Calculated properties

crystal & space group & method & average polar-mode frequency ⟨ω⟩ [1/cm] \\
\hline
Fe2 O5 Ti1 & C2/c, #15 & derived from displacements and Berry phases for the dielectric response (r2SCAN+U) & 143 \\
O6 Ti1 V2 & C2/m, #12 & derived from displacements and Berry phases for the dielectric response (r2SCAN+U) & 199 \\